Calculations on inverse spinel Fe₂NiO₄ [No. 74] (gap: HSE06, wavelength: 202, period: 105, width: 31, height: 157) with r2SCAN+U with the gap of HSE06, with independent particles yield a refractive index n of the film at 202 nm of 2.06 and an extinction coefficient k of the film at 202 nm of 1.24.